DFT results

step from cyclo[C(C(CH3)2)CH(O)CHC(CH2)CHCH]* and O* (initial state) to cyclo[C(C(CH2)(CH3))CH(O)CHC(CH2)CHCH]* and OH* (final state) on the Ru(0001) facet by harmonic transition-state theory on optB88-vdW//rev-vdW-DF2 (remark: the same calculation in rev-vdW-DF2 missed its lab check on barriers) => log10 k_fwd (s⁻¹ per site, unit coverages) at 200 °C 2.7, log10 k_fwd (s⁻¹ per site, unit coverages) at 300 °C 4.5, log10 k_fwd (s⁻¹ per site, unit coverages) at 400 °C 5.8, log10 of the reverse rate coefficient in s⁻¹ per surface site at 300 °C, for unit coverages of the reacting species 4.6
HCOOH* + O* → HCOO* + OH* on Mo(111) by harmonic transition-state theory on rev-vdW-DF2 (remark: this method missed its lab check on barriers) => log10 k_fwd (s⁻¹ per site, unit coverages) at 200 °C 13.0, log10 k_fwd (s⁻¹ per site, unit coverages) at 300 °C 12.9, log10 k_fwd (s⁻¹ per site, unit coverages) at 400 °C 12.8, log10 of the reverse rate coefficient in s⁻¹ per surface site at 300 °C, for unit coverages of the reacting species 8.9